Calculated properties

Within HISS, a Se vacancy decorated with H near the amorphous Al2O3/monolayer WSe2 interface (at a depth of 1.6 Å in single-layer WSe2 from interface 1) (remark: one site in one model; one charge is only metastable; includes a wider rearrangement of the stack; the same calculation in HSE06 missed its lab check) is found to have a (-1/-2) charge transition level above the VBM of monolayer WSe2 of 1.95 eV. an O vacancy near the interface of amorphous HfO2 on single-layer WSe2 (interface 1, depth 2.0 Å into a-HfO2, 3 hafnium neighbors) was studied in HSE06+D3(BJ) (remark: one site in one model; a metastable level; this method missed its lab check), where its (+1/0) charge transition level above the VBM of monolayer WSe2 equals 1.61 eV, its (+1/0) transition level below the conduction band minimum of monolayer WSe2 equals 0.14 eV, its +1/0 CTL referenced to the VBM of amorphous HfO2 equals 3.96 eV and its separation between the amorphous HfO2 conduction-band edge and the +1/0 trap level, EC − Et equals 1.59 eV.